crystal & symmetry & method & result \\
\hline
Cu2Ga2Sc3 & Immm, #71 & r2SCAN & net magnetic moment μ 0.07 Bohr magnetons per atom \\
Ba2InTe5Y & Cmc21, #36 & r²SCAN+rVV10 shifted to the HSE06 gap & computed absorption onset relative to the band gap 0.13 eV; photon energy hν at the 10 per micron onset of direct absorption 2.61 eV; α at 589 nm (direct transitions only) 4.5 per μm; theoretical maximum power conversion efficiency of a 0.5 μm thick solar cell from direct absorption 27.9 % \\
Fr2KPdF6 & I4/mmm & r²SCAN shifted to the HSE06 gap & RI at 589 nm (polarization ⊥ c) 1.64; refractive index for 589 nm light polarised parallel to the c-axis 1.63 \\
As4La3Zr & Cmmm, #65 & r²SCAN+rVV10 & C11 147 GPa; C12 27.3 GPa; C13 77.4 GPa; C22 200 GPa; C23 25.0 GPa; C33 144 GPa \\
YMg11Cu & C2/m & r2SCAN & energy width ΔE of the hyperbolic window 0.00 eV; mean interband ε″ (800–2500 nm) 57 \\
Ir2MgV & P4/mmm, #123 & r2SCAN & reflectance at 450 nm 56 %; reflectance at 550 nm 54 %; reflectance at 633 nm 55 %; reflectance at 650 nm 56 % \\
FrV(SO4)2 & P-3 & r²SCAN+U & effective mass of conduction electrons within the a–b plane 4.2 m_0 \\
Li2BeSiO4 & Pc & r2SCAN & B0 116 GPa \\
C24H26N6O4 & P-1, #2 & r²SCAN+rVV10 & computed energy gap 3.25 eV \\
CoLa2MnO6 & C2/m, #12 & r²SCAN+U & magnitude of the Co quadrupole coupling constant 108 MHz; frequency of the uppermost Co NQR line 23.1 MHz; Mn-site Vzz -0.29 ×10²¹ V/m²; ηQ(Mn) 0.90; magnitude of the Mn quadrupole coupling constant 2.31 MHz; frequency of the uppermost Mn NQR line 0.621 MHz \\
CrSi2Ti2 & P4/mbm, #127 & r2SCAN & volume-normalized absorption cross section of a small nanosphere in water (400–700 nm) 12 μm²/μm³; volume-normalized absorption cross section of a small nanosphere in water (700–1350 nm) 4.4 μm²/μm³ \\
MoNbS3 & P21/m, #11 & r2SCAN & reflectance at 450 nm 38 %; reflectance at 550 nm 36 %; reflectance at 633 nm 39 %; reflectance at 650 nm 39 % \\